At the optB88-vdW//rev-vdW-DF2 level, the reaction Ir(acac)(CO)2* → Ir(acac)(CO)* + CO* on Ir(111) precovered with 5.6 CO per nm² (1.61 nm² cell, acac: acetylacetonate) (remark: the same calculation in rev-vdW-DF2 missed its lab check on clean surfaces' barriers) shows a forward activation barrier from the adsorbed reactant of 0.60 eV, an energy of the activated complex relative to the reactant in the gas phase of -1.56 eV and an ETS(covered) − ETS(clean), both relative to the gas phase of 0.99 eV.
According to rev-vdW-DF2, the reaction CH3CH(CH3)NCCH3* → CH3C(CH3)NCCH3* + H* on Al-terminated Ni2Al3(10-11) (remark: this method missed its lab check) has a forward activation barrier from the adsorbed reactant of 1.18 eV.
At the RPBE//rev-vdW-DF2 level, the Al(CH₃)₂F* fragmentation step giving Al(CH₃)F* + CH₃* on a RuAl(110) slab with an Al/Ru mixed termination shows a forward activation barrier from the adsorbed reactant of 0.02 eV and an energy of the activated complex relative to the reactant in the gas phase of -0.78 eV.
According to RPBE//rev-vdW-DF2, dissociation of adsorbed AlClF₂ into AlClF* and F* on Al-terminated ZrAl₃(110) (D0₂₃ structure) has a forward activation barrier from the adsorbed reactant of 0.45 eV and an energy of the activated complex relative to the reactant in the gas phase of -1.23 eV.
According to r2SCAN+rVV10//rev-vdW-DF2, the reaction Cu(P(CH3)3)(acac)* → Cu(P(CH3)3)* + acac* on Al-terminated θ-CuAl2(001) precovered with 10.9 Al per nm² (1.83 nm² cell, acac: acetylacetonate) (remark: the same calculation in rev-vdW-DF2 missed its lab check on clean surfaces' barriers; the surface itself rearranges; an adsorbed state may be short-lived; it may split as it lands; the saddle has no imaginary mode on a rigid slab; an earlier saddle may be higher) has a forward activation barrier from the adsorbed reactant of 0.01 eV.
According to optB88-vdW//rev-vdW-DF2, HfH(NH₂)Cl₂* → HfH(NH₂)Cl* + Cl* on Hf/N-terminated HfN(100) (remark: the same calculation in rev-vdW-DF2 missed its lab check) has a forward activation barrier from the adsorbed reactant of 0.89 eV.
At the RPBE//rev-vdW-DF2 level, the reaction Ru(CH2CHCHCH2)(PhEt)* → Ru(CH2CHCHCH2)* + PhEt* on Ru(10-11) (PhEt: ethylbenzene) (remark: an adsorbate's ring lies on the surface, and has nearly left its metal) shows a forward activation barrier from the adsorbed reactant of 0.30 eV.
According to r2SCAN+rVV10//rev-vdW-DF2, MoOBr₄(a) → MoOBr₃(a) + Br(a) on the Si-terminated (110) face of Mo₅Si₃ (remark: the same calculation in rev-vdW-DF2 missed its lab check) has a forward activation barrier from the adsorbed reactant of 0.09 eV and an energy of the activated complex relative to the reactant in the gas phase of -4.13 eV.
At the r2SCAN+rVV10//rev-vdW-DF2 level, adsorbed AlCl₂ → adsorbed AlCl + adsorbed Cl on η2-CuAl(001) with Al/Cu termination, lattice axes labelled so that b < c < a (remark: the same calculation in rev-vdW-DF2 missed its lab check) shows a forward activation barrier from the adsorbed reactant of 0.71 eV.
According to r2SCAN+rVV10//rev-vdW-DF2, the elementary step MoO₂Br₂* → MoOBr₂* + O* on C₂H₅-covered Mo(110) with 3.6 preadsorbed C₂H₅ per nm² (1.12 nm² cell) (remark: the same calculation in rev-vdW-DF2 missed its lab check on clean surfaces' barriers; the layer rearranges into a higher form than its reference, and a lower one may exist) has a forward activation barrier from the adsorbed reactant of 0.10 eV.
According to optB88-vdW//rev-vdW-DF2, the surface reaction AlI₃(ads) → AlI₂(ads) + I(ads) on Al/Ni-terminated NiAl(110) initially covered with 7.5 Cl adatoms per nm² (0.94 nm² cell) (remark: the same calculation in rev-vdW-DF2 missed its lab check on clean surfaces' barriers; it may split as it lands; the saddle has no imaginary mode on a rigid slab) has a forward activation barrier from the adsorbed reactant of 0.45 eV.
According to r2SCAN+rVV10//rev-vdW-DF2, the surface reaction Si₂H₆* → SiH₃SiH₂* + H* on silicon-terminated CoSi₂(111) precovered with 0.7 iPr-dad/nm² (1.49 nm² cell, iPr-dad: 1,4-diisopropyl-1,4-diazabutadiene) (remark: the same calculation in rev-vdW-DF2 missed its lab check on clean surfaces' barriers) has a forward activation barrier from the adsorbed reactant of 0.38 eV, a reverse Ea relative to isolated adsorbed products of 1.77 eV and an energy of the activated complex relative to the reactant in the gas phase of -0.06 eV.